DFT results

| Crystal | Method | Remark | Migration barrier of the Au vacancy (along [310]) [eV] | Migration barrier of the Au vacancy (along [-130]) [eV] |
|---|---|---|---|---|
| Au self-diffusion along the Σ5 (001) twist grain boundary in fcc Au | DFT (PBEsol) | the same calculation in r2SCAN missed its lab check | 0.08 | 0.04 |